Calculated properties

AlN, pair made of a substitutional Be impurity at the Al site and a substitutional C impurity at the N site (BeAl–CN), charge +1, spin 1/2, about Cs symmetry, nucleus: Be with 3 N at 1.68 to 1.71 Å and 1 C at 1.85 Å, part of the defect, 1.85 Å from the atom with the most spin
functional: r²SCAN on HSE06 geometries
remark: this charge is never the stable one
isotropic ⁹Be HFCC a_iso: 2.15 MHz
⁹Be anisotropic hyperfine parameter b (A∥ = a + 2b): -0.63 MHz
beryllium-9 nuclear quadrupole coupling constant (NQCC): 1.07 MHz
∫(ρ↑ − ρ↓) dV over the atom's Voronoi cell: -0.005 electrons

4H-SiC (space group P63mc), Be on Si's site next to Mg on Si's site, 4H polytype, charge 0, spin 1, on the hexagonal site of Si and the hexagonal site of Si, about C1 symmetry, nucleus: Be with 3 C at 1.79 to 1.82 Å, part of the defect, 3.6 Å from the atom with the most spin
functional: hybrid DFT (HSE06)
remark: may be spin-contaminated
isotropic ⁹Be HFCC a_iso: -0.53 MHz
⁹Be anisotropic hyperfine parameter b (A∥ = a + 2b): 0.55 MHz
beryllium-9 nuclear quadrupole coupling constant (NQCC): 1.47 MHz
quadrupole asymmetry parameter: 0.11
∫(ρ↑ − ρ↓) dV over the atom's Voronoi cell: -0.031 electrons
l = 1 component of the spin population in the atom's PAW sphere: -0.014 electrons